First-principles data

Crystal & Theory & Remark & Result \\
\hline
BH2OH(a) → BHOH(a) + H(a) on the Mo(110) facet & r2SCAN+rVV10//rev-vdW-DF2 & the same calculation in rev-vdW-DF2 missed its lab check & intrinsic activation energy of the surface step, from the adsorbed reactant 0.31 eV; ETS − E(gas-phase reactant) -2.11 eV \\
c-C5H5(a) → c-[CCHCHCHCH](a) + H(a) on Ru(10-15) & RPBE//rev-vdW-DF2 & - & intrinsic activation energy of the surface step, from the adsorbed reactant 0.71 eV \\